Computed values

TiPt$_7$(100) slab (I4/mmm), 3.9 Å film / DFT (r2SCAN) / γ$_{surf}$ 2.23 J/m²
TlCuTiTe$_3$(010) slab (P2$_1$/m), 7.8 Å film / DFT (r2SCAN) / ⟨d$_{NN}$⟩ 2.670 Å / film thickness measured between the outermost atomic centers 6.812 Å / minimum interatomic distance 2.496 Å
KMg2Cd2As3 (R-3m), (11-20) surface, 6.6 Å film / SOGGA (remark: doubtful: it includes the strain energy of another functional's geometry) / γ$_{surf}$ 0.57 J/m²
MgNiSi(100) slab (P4/nmm), 9.6 Å film / DFT-PBEsol / workfunction 4.35 eV
Nb$_2$Si$_{25}$C$_{27}$ (I$\bar{4}$m2), middle pair / MS-B86bl (remark: doubtful: the moment doesn't fit the electron count, so bands are partly filled on this k-mesh) / net μ$_{spin}$ per cell 0.661 μB / highest spin moment of any atom 0.208 μB
Rb$_2$TeAt$_6$(101) slab (I4/m), 6.7 Å film / DFT (r2SCAN) / ionization energy 5.73 eV
Sb$_2$AsS$_2$ (C2/m), Mn$_\text{Sb}$ (3-fold site), 1 in 12 / rVV10 / net μ$_{spin}$ per cell 3.999 μB / highest spin moment of any atom 3.712 μB
Ga$_3$BAs$_4$ (P3m1), neutral H$_\text{i}$, 32-atom cell, from the pure elements / DFT (r2SCAN) / energy of formation 0.24 eV
Ag$_3$SbTe$_4$ (C2/m), neutral V$_\text{Te}$ (next to 5 Ag and 1 Sb), 24-atom cell, from the pure elements / DFT (r2SCAN) / energy of formation 0.88 eV
SrGeP$_2$O$_8$ (C2/m), Sn$_\text{Ge}$, 1 in 4 / DFT (r2SCAN) / calculated largest gap near E$_F$ 5.040 eV / calculated gap between the highest occupied and lowest unoccupied levels 5.040 eV
Mg5Rh4Ga2 (P-1) / PET-OMat-S (machine-learned potential) / atomic volume 16.5 Å^3/atom
Mg$_4$ZrAg$_5$(110) slab (P4/mmm), 6.8 Å film / DFT (r2SCAN) / γ$_{surf}$ 1.05 J/m²
spinel Mg$_2$SiO$_4$, Rh$_\text{Mg}$, 1 in 8 / TASK / calculated gap between the highest occupied and lowest unoccupied levels 0.000 eV
Ba$_2$CuO$_2$ClBr (Fmm2) / DFT (r2SCAN) / atomic volume 21.1 Å^3/atom
Cd$_3$Hg$_2$S$_3$Se$_2$ (C2) / hybrid DFT (HSE06) / calculated energy band gap 1.12 eV
Ba$_2$CN$_2$Br$_2$(010) slab (C2/m), 4.6 Å film / DFT (LDA) (remark: doubtful: it includes the strain energy of another functional's geometry) / γ$_{surf}$ 0.41 J/m²